Calculated properties

- hexagonal WN(0001) grown on hexagonal La(0001): r²SCAN+rVV10 work of separation W_sep 4.91 J/m², minimum distance across the interface d_min 2.29 angstrom, work function difference (WN minus La) 3.78 eV
- orthorhombic HfK2O3 [Pnma]: GGA-PBEsol magnetic moment 0.00 μ_B/atom
- 1L-PtTe2/1L-In2Se3-oct: r²SCAN+rVV10 with HSE06 band edges (remark: unreliable, as it has next to no gap) conduction band offset (PtTe2 relative to In2Se3-oct) 1.08 eV
- Pt(111) on top of tetragonal zirconia-type ZrO2(101): r²SCAN+rVV10 with HSE06 band edges barrier height ΦBn 2.64 eV